| formula | case | method | remark | core-level W 4f7/2 binding energy (from the Fermi level, calibrated to one measured line) [eV] | core-level W 4f7/2 binding-energy shift (relative to the substrate's own line) [eV] | initial-state part of the W 4f7/2 shift (relative to the substrate's own line) [eV] | final-state (screening) part of the W 4f7/2 shift (relative to the substrate's own line) [eV] |
|---|---|---|---|---|---|---|---|
| bare W(110) surface | surface W atom (bonded to 10 W; level with the surface's top heavy atom; one of 16 alike) | r²SCAN ΔSCF on r²SCAN+rVV10 geometries | its lab check passed, but had no case like this | 31.16 | -0.23 | -0.07 | -0.16 |